Computed values

We ran DFT (r2SCAN) on Ga on the Al site (5-fold site) in AgAl2LaPd in #67 (1 of 12 replaced) and found that its substitution energy is -0.01 eV.
When Ta on the Zr site (11-fold site) in Hf2Zr7 in #189 (1 of 21 replaced) is calculated with optPBE-vdW (remark: doubtful: it includes the strain energy of another functional's geometry), the substitution energy is 0.50 eV.
When Hg substituting for Ga (site 2 of 6) in a sheet of Ga6Te5Se (1 in 18) is calculated with DFT (LDA) (remark: doubtful: it includes the strain energy of another functional's geometry), the substitution energy is 1.22 eV.
When Bi substituting for Te in HgZn3Se3Te in P3m1 (1 in 4) is calculated with hybrid DFT (HSE06) (remark: doubtful: it includes the strain energy of another functional's geometry), the substitution energy is 1.27 eV.